Computed values

Task: estimate the DFT (r2SCAN) result for a Zn atom (bonded to 5 O; 2.43 Å from the defect) at interstitial H (charge +1; as a hydroxyl; nearest metals Zn at 2.3 Å, Zn at 2.4 Å, Zn at 2.5 Å, Ga at 2.8 Å and Zn at 2.8 Å) in amorphous In-Ga-Zn-O (In:Ga:Zn = 1:3:6) (remark: not checked against measurements; a learned potential made the glass; without the cell's charged background, about 0.2 eV higher per unit of positive charge; with the core hole its sign may differ).
Answer: initial-state chemical shift of the Zn 1s binding energy from its mean in the defect-free film -0.03 eV and initial-state Zn 1s core-level binding energy shift relative to the same atom in the defect-free structure 0.37 eV

Q: What does DFT (r2SCAN) give for a Zn atom (bonded to 4 O; 2.49 Å from the defect) at an O vacancy holding two H (charge +2; as one H on metal and a hydroxyl; the missing O was bonded to 1 In and 3 Zn; nearest metals Zn at 1.7 Å, In at 1.9 Å, Zn at 2.2 Å, Zn at 2.7 Å and In at 3.3 Å) in amorphous In-Zn oxide (In:Zn = 1:2) (remark: not checked against measurements; a learned potential made the glass; without the cell's charged background, about 0.2 eV higher per unit of positive charge; with the core hole its sign may differ)?
A: The initial-state chemical shift of the Zn 1s binding energy from its mean in the defect-free film is 0.06 eV and the initial-state Zn 1s core-level binding energy shift relative to the same atom in the defect-free structure is 0.41 eV.

Task: estimate the DFT (r2SCAN) result for a Zn atom (bonded to 4 O; 3.07 Å from the defect) at an O vacancy with one H 2.4 Å away (charge -1; as H on metal; the missing O was bonded to 1 Ga and 3 Zn; the metals nearest to the vacant site are Zn at 1.6 Å, Ga at 1.8 Å, Zn at 2.0 Å, Zn at 2.5 Å and Zn at 3.5 Å) in amorphous gallium-zinc oxide (1:2 Ga:Zn) (remark: not checked against measurements; a learned potential made the glass; metals trap two of the electrons, and in HSE06 such forms are almost never as stable as charge +1; without the cell's charged background, about 0.2 eV higher per unit of positive charge; with the core hole its sign may differ).
Answer: initial-state chemical shift of the Zn 1s binding energy from its mean in the defect-free film -0.35 eV and initial-state Zn 1s core-level binding energy shift relative to the same atom in the defect-free structure -0.16 eV

Q: What does DFT (r2SCAN) give for a Zn atom (bonded to 5 O; 2.87 Å from the defect) at an O vacancy (charge +2; the missing O was bonded to 3 In; nearest metals In at 2.2 Å, In at 2.4 Å, In at 2.7 Å, Zn at 2.9 Å and In at 3.4 Å) in amorphous indium-zinc oxide (5:1 In:Zn) (remark: not checked against measurements; a learned potential made the glass; without the cell's charged background, about 0.2 eV higher per unit of positive charge; with the core hole its sign may differ)?
A: The initial-state chemical shift of the Zn 1s binding energy from its mean in the defect-free film is 0.11 eV and the initial-state Zn 1s core-level binding energy shift relative to the same atom in the defect-free structure is 0.15 eV.